Computed values

With r2SCAN+rVV10, we obtain for the cesium barium protactinium sulfide Cs3Ba2PaS6 [C2/m] a me* of 49.00 m_0.

With r2SCAN+rVV10, we obtain for C14H13N3O [P21] a me* of 7.90 m_0.